Within r²SCAN, Ta3Ru5B2 (space group P4/mbm) is found to have a mean Bader charge (Ta) of 1.38 e, a mean Bader charge (Ru) of -0.72 e and a mean Bader charge (B) of -0.28 e.

HgIn$_4$Te$_3$ (space group Pmn2$_1$, orthorhombic) was studied in r²SCAN+rVV10, where its mean Bader charge (Hg) equals -0.50 e, its mean Bader charge (In) equals 0.65 e and its mean Bader charge (Te) equals -0.70 e.